Relaxed structures from a DFT study of the recoil ejection of O from the surface of initially bare cubic TaN(100), then modified (N replaced by O: 1.3 per nm²)

They can include metastable forms, forms that only their symmetry keeps from distorting, and reference structures, such as a clean host or a free molecule. Many lattices were held, and may come from another functional. Learned potentials proposed many of the starting structures, and made any amorphous part.

A slab (31 N, 1 O and 32 Ta atoms), relaxed in r2SCAN with the first 32 atoms held:
64
Lattice="8.7743 0 0 0 8.7743 0 0 0 22.8" pbc="T T F"
N 0 0 2
Ta 2.194 0 2
N 4.387 0 2
Ta 6.581 0 2
Ta 0 2.194 2
N 2.194 2.194 2
Ta 4.387 2.194 2
N 6.581 2.194 2
N 0 4.387 2
Ta 2.194 4.387 2
N 4.387 4.387 2
Ta 6.581 4.387 2
Ta 0 6.581 2
N 2.194 6.581 2
Ta 4.387 6.581 2
N 6.581 6.581 2
Ta 0 0 4.194
N 2.194 0 4.194
Ta 4.387 0 4.194
N 6.581 0 4.194
N 0 2.194 4.194
Ta 2.194 2.194 4.194
N 4.387 2.194 4.194
Ta 6.581 2.194 4.194
Ta 0 4.387 4.194
N 2.194 4.387 4.194
Ta 4.387 4.387 4.194
N 6.581 4.387 4.194
N 0 6.581 4.194
Ta 2.194 6.581 4.194
N 4.387 6.581 4.194
Ta 6.581 6.581 4.194
N 4.297 0.005 6.448
N 8.635 0.14 6.393
N 2.21 2.13 6.41
N 6.608 2.167 6.411
Ta 4.384 2.379 6.416
Ta 2.378 4.382 6.434
Ta 6.396 4.39 6.416
N 8.769 4.478 6.448
Ta 4.393 6.396 6.434
N 6.644 6.565 6.41
Ta 0.096 6.727 6.424
Ta 2.048 8.678 6.424
N 2.235 6.539 6.495
Ta 0.032 2.282 6.563
Ta 6.492 8.742 6.563
Ta 8.703 0.07 8.479
Ta 6.627 2.147 8.482
Ta 2.052 2.252 8.473
Ta 0.008 4.271 8.489
Ta 4.379 4.395 8.466
Ta 6.523 6.723 8.473
Ta 4.504 8.767 8.489
N 0.017 6.597 8.603
N 2.177 8.757 8.602
N 4.359 2.183 8.66
N 2.174 4.449 8.69
N 6.592 4.415 8.66
N 4.325 6.601 8.689
N 6.605 0.05 9.006
N 8.725 2.169 9.004
Ta 2.179 6.596 9.125
O 2.162 6.615 10.855
